According to DFT-PBEsol, Li7BaZn (Pmm2) has a formation energy of 0.00 eV/atom.